First-principles data

rutile GeO2, aluminum substituting for germanium paired with aluminum substituting for germanium, charge -1, spin 1/2, about Cs symmetry, nucleus: O with 1 Ge at 1.97 Å and 2 Al at 1.97 to 2.01 Å, with the most spin by DFT-HSE06 -> oxygen-17 hyperfine interaction tensor eigenvalue closest to zero 69.0 MHz, ¹⁷O A-tensor eigenvalue of intermediate magnitude 72.0 MHz, ¹⁷O principal hyperfine coupling constant (largest in magnitude) -302 MHz, core correction A_1c to the ¹⁷O Fermi-contact hyperfine coupling 106 MHz
reaction CoCp2* → Co(Cp)* + (Cp)* on Co/Si-terminated CoSi(100) precovered with 20.5 Co per nm², 1.56 nm² cell by rev-vdW-DF2 (remark: this method missed its lab check on clean surfaces' barriers; it may split as it lands; the path may rise further; only an estimate, as no saddle converged) -> E_a from the adsorbed reactant 0.91 eV
clean α-Al2O3(0001) surface, Br atom (bonded to Br) of intact adsorbed Br2, coverage 0.73 per nm² by r²SCAN ΔSCF on r²SCAN+rVV10 geometries (remark: not checked against measurements; less sure, as electrons probably drifted into a level that the hole pulls down; a charge-transfer final state, so the main line may lie higher) -> Br 3d5/2 binding energy shift relative to Br bonded to Br in gas-phase Br2 -2.85 eV, final-state relaxation contribution to the Br 3d5/2 chemical shift referenced to Br bonded to Br in the free Br2 molecule -2.27 eV
SiC in F-43m, Si-site Ga at a perfect (undissociated) screw dislocation, Burgers vector 1/2⟨110⟩, line along ⟨110⟩, core structure: glide set, reconstructed with a double period, one defect per 12.3 Å of line by HSE06 on r²SCAN geometries (remark: the same calculation in r2SCAN missed its lab check in Si) -> dislocation binding energy of the defect with charge -1, positive if attractive 0.58 eV, dislocation binding energy of the defect with charge 0, positive if attractive 1.38 eV
anatase (TiO2), bismuth substituting for titanium, charge 0, spin 1/2, about D2d symmetry, nucleus: Ti with 6 O at 1.88 to 1.99 Å, 6.19 Å from the atom with the most spin, mean of 4 alike by r²SCAN on HSE06 geometries (remark: this charge is never the stable one; in a test radical the isotropic part was over 25% off the all-electron value) -> ⁴⁷Ti isotropic hyperfine coupling constant -2.29 MHz, ⁴⁷Ti anisotropic hyperfine coupling b (A∥ = a + 2b) -0.21 MHz
InGaZnO4 (amorphous, 6.9 surface OH per nm²), N atom (in C6H19N3OTa; bonded to 2 C and Ta; one of 2 alike) of the adsorbed product of the step O-Ta(NMe2)4* + H2O → O-Ta(NMe2)3(OH)* + HNMe2 (earlier: Ta(NMe2)5 binds at O-H and loses NMe2 as HNMe2), coverage 0.86 per nm² by PBEsol ΔSCF on r²SCAN+rVV10 geometries (remark: its lab check passed, but had no case like this; one small patch, and a learned potential made the glass; the surface is metastable, as it has a lower form; the product may have lower forms) -> BE(N 1s) relative to E_vac of the surface prior to adsorption (single-line experimental calibration) 402.80 eV
S_N substitutional defect near the SiO2/GaN interface, polar-face model, 3.9 Å into the GaN from interface 1, the Ga face, (0001), of GaN against SiO2 by HISS (remark: one site in one model; the same calculation in HSE06 missed its lab check) -> (+1/-1) charge transition level above the VBM of GaN 3.91 eV
single aluminum vacancy near the interface of fully strained Al0.5Ga0.5N on (0001)-oriented GaN, 6.0 Å into the Al0.5Ga0.5N from interface 2, the N face, (000-1), of GaN against Al0.5Ga0.5N, at a site bonded to 4 N by TASK (remark: one site in one model; the same calculation in HSE06 missed its lab check) -> (0/-1) charge transition level above the VBM of GaN 0.66 eV, (-1/-2) charge transition level above the VBM of GaN 1.13 eV, (-2/-3) charge transition level above the VBM of GaN 1.41 eV
ferroelectric o-phase (Pca21) HfO2 (001) layer between two grounded Re (0001) contacts, 8 cation planes thick, hcp Re strained to fit the film, abrupt single-domain model, polarization counted from cubic fluorite by RPBE on r²SCAN+rVV10 geometries (remark: the same calculation in HSE06 missed its lab check; the electrode is strained by up to 5.3%) -> Φ_n (P pointing away from the interface) 1.36 eV, electron barrier Φ_e at the interface with positive bound polarization charge 2.64 eV, Schottky barrier for holes Φ_Bp (P away from the contact) 3.28 eV, hole injection barrier at the electrode to which the polarization points 2.00 eV
bare Cu2O (111) substrate, intact adsorbed EtOH, coverage 0.81 per nm² by r²SCAN on r²SCAN+rVV10 geometries (remark: another termination may be more stable; the surface is metastable, as it has a lower form; includes a rearrangement of the slab) -> adsorbate-induced VL shift vs. the surface before adsorption -0.81 eV
Nb-doped Cu(110) (one substitutional dopant, site 3.7 Å below the surface) by RPBE on rescaled rev-vdW-DF2 geometries (remark: the same calculation in rev-vdW-DF2 missed its lab check on pure metals) -> formation energy of substitutional Nb on the Cu site (referenced to the elemental solids) 1.16 eV
w-AlN, lithium substituting for aluminum paired with scandium substituting for aluminum, charge -1, spin 1/2, about Cs symmetry, nucleus: N with 2 Al at 1.85 Å, 1 Sc at 2.05 Å and 1 Li at 2.29 Å, with the most spin by r²SCAN on HSE06 geometries -> ¹⁴N quadrupole coupling constant e²qQ/h 5.18 MHz, integrated spin magnetization in the atom's Voronoi volume 0.645 electrons
substitutional Bi on the W site in amorphous Ta40W35Si25, mean over sites by RPBE on r²SCAN geometries (remark: not checked against measurements; a learned potential made the glass; only 2 sites gave a value) -> ΔE_sub, reference: bulk Bi, bulk W 2.90 eV
Al(pentane-2,4-dionato)(CH3) adsorbate on RuAl(110) with mixed Al/Ru termination, acac: acetylacetonate by RPBE//rev-vdW-DF2 (remark: the same calculation in rev-vdW-DF2 missed its lab check) -> ΔE_form (ref. Al(s), CH4(g), H2O(g), H2(g)) 5.04 eV
amorphous InGaZnO_x (In/Ga/Zn molar ratio 3/1/1), O atom (bonded to 3 In and 1 Zn; 3.80 Å from the defect) at an O vacancy (charge 0; the missing O was bonded to 2 In and 2 Zn; nearest metals Zn at 1.6 Å, Zn at 1.8 Å, In at 1.8 Å, In at 2.5 Å and Zn at 3.7 Å) by LAK on r²SCAN geometries (remark: such values missed their lab check; a learned potential made the glass) -> ¹⁷O quadrupolar coupling constant C_Q -1.47 MHz
monoclinic HfO2, yttrium substituting for hafnium paired with interstitial lithium, charge -1, spin 1/2, about C1 symmetry, nucleus: Hf with 7 O at 2.06 to 2.27 Å and 1 Li at 2.44 Å, with the most spin by DFT-HSE06 (remark: hardly checked against measurements for such a metal; this charge is never the stable one; the orbital term is left out, and may be large; the isotropic part lacks core polarization) -> Hf-177 isotropic HFCC -2.95 MHz, dipolar ¹⁷⁷Hf hyperfine coupling constant T (A∥ = a_iso + 2T) 7.83 MHz